First-principles data

hexagonal Ti3Co3GeSi2 in P-6, hexagonal, -2.4% uniaxial deformation along [1-100]; DFT (PBEsol); density of states within about 0.2 eV of the Fermi energy 0.683 states/eV per atom
orthorhombic ZrGe2O in Cmmm, orthorhombic; LAK; density of states within about 0.2 eV of the Fermi energy 0.282 states/eV per atom
orthorhombic TaWN2 in Pmm2, orthorhombic; DFT (PBE); density of states within about 0.2 eV of the Fermi energy 0.403 states/eV per atom; mean magnitude of the group velocity on the Fermi surface 4.937 10⁵ m/s
Ti3ZrSi4 in Pmmm; TPSS; density of states within about 0.2 eV of the Fermi energy 0.555 states/eV per atom
ReMoS4, atomically thin sheet; DFT (PBE); density of states within about 0.2 eV of the Fermi energy 0.495 states/eV per atom
tetragonal ordered Sr0.5Ca0.5RuO3 in I-42m, tetragonal; RPBE; density of states within about 0.2 eV of the Fermi energy 0.440 states/eV per atom; spin polarisation near the Fermi level -51.35 %; highest spin moment of any atom 1.364 Bohr magnetons
fcc molybdenum; r2SCAN meta-GGA; density of states within about 0.2 eV of the Fermi energy 1.192 states/eV per atom; mean magnitude of the group velocity on the Fermi surface 5.547 10⁵ m/s
tetragonal Sr2RuNbO6 in I4/m, tetragonal, biaxially strained by -4.5% in the (001) plane; TPSS; density of states within about 0.2 eV of the Fermi energy 0.248 states/eV per atom; spin polarisation near the Fermi level -93.92 %; highest spin moment of any atom 0.754 Bohr magnetons